First-principles data

| Formula | Space group | Case | Theory | Remark | Result |
|---|---|---|---|---|---|
| La5LuO9 | P3m1, no. 156 | - | PBEsol | - | calculated smallest direct gap 3.760 eV |
| Ni2Zn2BiAs | P4mm, no. 99 | - | SevenNet-l3i5 (machine-learned potential) | doubtful: it relaxed to a cell whose proportions differ from the given one's by over 8% | formation energy -0.08 eV per atom |
| ordered Mo0.5W0.5Te2 | C2/m, no. 12 | +3.6% [010] uniaxial strain, lateral dimensions fixed | rev-vdW-DF2 | - | uniaxial stress, positive in tension 3.992 GPa |
| GaAl2As3 | Cmcm, no. 63 | P = 2 GPa | PBE | - | lattice constant a 4.257 Å; lattice constant b 22.23 Å; lattice constant c 5.641 Å; density 4.335 g/cm³; mean distance to the nearest neighbour 2.461 Å; shortest distance from Ga to its first shell of neighbours 2.474 Å |